We ran HSE06 on the K adatom defect in free-standing monolayer InSe (remark: such sites, shapes and spins missed their lab check) and found that its N_↑ − N_↓ (q = +1) is 0.0 μ_B, its nearest-neighbor K–Se distance in charge state +1 is 3.36 Å, its vertical height of K above the outermost atomic layer of the monolayer, charge state +1 is 2.41 Å, its Q_B(K) at q = +1 is 0.90 e, its N_↑ − N_↓ (q = -1) is 0.0 μ_B and its nearest-neighbor K–Se distance in charge state -1 is 3.17 Å.
When the reaction N2(g) → N2* (addition to dangling bonds; one N atom bonds to each site) at an atom of a step's edge and a top atom bonded to it (bare C and bare Si) on stepped 4H-SiC(0001) surface with bilayer steps, H-terminated except at the reaction site (surface supercell of 2.62 nm²) is calculated with r2SCAN+rVV10, the d(N–C) at the TS (bond formed) is 1.85 Å, the d(N–Si) at the TS (bond formed) is 1.87 Å and the lower bound on ν_imag at the transition state is 190 cm^-1.
We ran r2SCAN+rVV10 on an m-ZrO2 (111) slab in vacuum (P21/c, 5 cation layers) (surface loading of 1 NH3 for every 49 Å² of each face) (remark: not checked against measurements) and found that its average M–NH3 bond length for surface NH3 coordinated to 1 cation is 2.34 Å, its mean Bader charge of surface μ_1-NH3 is 0.07 e, its mean d(M–O_2c) at the surface is 2.03 Å, its average Bader charge on surface O atoms bonded to 2 cations is -1.29 e, its mean d(M–O_3c) at the surface is 2.16 Å and its average Bader charge on surface O atoms bonded to 3 cations is -1.34 e.
We ran r2SCAN+rVV10 on one H2O molecule in organosilica glass (SiCOH) with equimolar CH3 and Si (model composition Si22C22O33H66) (at one supercell's bottleneck, with a closest H–O contact of 2.10 Å and its centre 1.41 Å from the nearest atom of the empty host) (remark: not checked against measurements; the glass is a bond-switching model) and found that its E_a for permeation (highest transition state on the easiest route through the glass vs. the free gas) is 0.01 eV, its diffusion energy barrier ΔE_diff (top of the easiest pathway through the glass, with the lowest-energy site as zero) is 0.49 eV and its change in the permeation barrier due to zero-point motion is 0.08 eV.
We ran r2SCAN + Boltzmann transport with a constant mean free path on Pd3Bi2Se2 (space group C2/m) (r2SCAN structure, axes c < b < a) (remark: this method missed its lab check; the mean Hall coefficient's sign depends on the scattering that is assumed; the bands' parts of the mean Hall coefficient nearly cancel, so unequal scattering could change even its sign) and found that its orientation-averaged normal Hall coefficient at 295 K (low field, negative for n-type conduction) is -0.193 ×10⁻¹⁰ m³/C.
We ran r2SCAN+rVV10 on MgO with the sodium chloride structure (stress-free, space group Fm-3m) (remark: not checked against measurements) and found that its O contribution to the valence band maximum is 0.98, its O weight at the conduction band minimum (CBM) is 0.51 and its Mg weight at the conduction band minimum (CBM) is 0.49.
We ran ωB97M-V//ωB97X-D3(BJ) on the gas-phase ion-pair formation e⁻ + SiMe3(OMe) → SiMe3⁺ + OCH3⁻ + e⁻ (remark: not checked against measurements) and found that its thermochemical threshold at 0 K is 9.66 eV.
When an O atom (bonded to 2 In and 1 Ga; to 2 In and 2 Ga without the defect; 2.58 Å from the defect) at an O vacancy holding one H (charge -1; as H on metal; the missing O was bonded to 1 In, 1 Ga and 2 Zn; nearest metals Ga at 1.5 Å, In at 1.9 Å, Zn at 2.2 Å, In at 3.0 Å and In at 3.6 Å) in amorphous oxide with a metal composition of In:Ga:Zn = 2:1:2 is calculated with r2SCAN (remark: not checked against measurements; a learned potential made the glass; metals trap two of the electrons, and in HSE06 such forms are almost never as stable as charge +1; without the cell's charged background, about 0.2 eV higher per unit of positive charge; with the core hole its sign may differ), the O 1s binding energy shift in the initial-state approximation, relative to the O mean in the pristine film is -0.42 eV and the change in the atom's initial-state O 1s binding energy on introducing the defect is -0.33 eV.
We ran r2SCAN on tetragonal (P42/nmc) ZrO2 doped with Mo on 12.5% of the cation sites and charge-compensating vacancies on 6.25% of the cation sites (no applied stress, one SQS realization with cell contents Zr26Mo4O64) (remark: the same calculation in r2SCAN+rVV10 missed its lab check; the tetragonal cell is distorted, and is tetragonal only on average) and found that its mean static dielectric constant at fixed strain is 34.0, its minimum principal static dielectric constant (clamped, constant strain) is 26.2, its intermediate principal clamped static permittivity ε^S is 34.6 and its largest principal static dielectric constant at fixed strain is 41.1.
We ran RPBE on r2SCAN geometries on substitutional Mg on the Pt site at the (111) intrinsic stacking fault in platinum (space group Fm-3m, no. 225) (remark: not checked against measurements) and found that its ΔE_seg (site adjacent to the fault plane, nearest position, negative = segregation favored) is -0.035 eV and its minimum segregation energy among sites near the fault, negative if attractive is -0.066 eV.
When the gas-phase reaction Sn(OiPr)4 + H2S → Sn(OiPr)3(SH) + iPrOH is calculated with r2SCAN-D4//PBE0-D3(BJ) (remark: not checked against measurements; the barrier from the reactants' complex may be much higher), the enthalpy of activation, ΔH‡, at T = 298 K for a single step, with separated reactants as the zero of enthalpy is -12.5 kJ/mol.
We ran PBEsol on interfacial N in the Ru(0001)/Ti-TiN(111) coincidence interface (Ti-terminated TiN) (area per solute 1.01 nm², supercell with 16:13 surface cells, rotation angle 13.9°, in-plane strains in TiN of 0.3% and 0.3%) (remark: the same calculation in r2SCAN missed its lab check; an idealized interface, with no sites tried inside the TiN; the conductor would break within itself first) and found that its Δ(2γ_int) per solute atom in the Rice-Wang model, solute on the TiN fracture surface (negative = embrittling) is -1.30 eV.
When gaseous GeH3I (name: iodogermane) is calculated with B2GP-PLYP-D3(BJ)//ωB97X-D3(BJ) (remark: not checked against measurements), the AIE is 9.24 eV and the adiabatic EA is 0.60 eV.
We ran ωB97M(2)//PBE0-D3(BJ) on the gas-phase reaction InCl(NMe2)2 → InCl(NMe2) + NMe2 (remark: not checked against measurements; a structure keeps a stray imaginary mode) and found that its DH_298 (bond dissociation enthalpy) is 233.6 kJ/mol.
When an O atom (bonded to 1 In, 1 Ga and 1 Zn; 4.00 Å from the defect) at interstitial H (charge -1; as a hydroxyl; nearest metals Zn at 2.4 Å, Zn at 2.5 Å, In at 2.6 Å, In at 2.8 Å and In at 3.0 Å) in amorphous oxide with a metal composition of In:Ga:Zn = 2:1:1 is calculated with r2SCAN (remark: not checked against measurements; a learned potential made the glass; metals trap two of the electrons, and in HSE06 such forms are almost never as stable as charge +1; without the cell's charged background, about 0.2 eV higher per unit of positive charge; with the core hole its sign may differ), the O 1s binding energy shift in the initial-state approximation, relative to the O mean in the pristine film is 0.01 eV and the change in the atom's initial-state O 1s binding energy on introducing the defect is -0.06 eV.
We ran r2SCAN on the 11 O atoms (those within 4 Å of the defect) at an O vacancy (charge +2; the missing O was bonded to 4 In; nearest metals In at 2.4 Å, In at 2.5 Å, In at 2.6 Å, In at 3.1 Å and In at 3.2 Å) in amorphous ternary oxide containing indium and gallium in a mole ratio of 3 to 1 (remark: not checked against measurements; a learned potential made the glass; includes a lasting rearrangement of the glass; without the cell's charged background, about 0.2 eV higher per unit of positive charge) and found that its mean O 1s binding energy shift in the initial-state approximation, relative to the same atoms without the defect is 0.07 eV.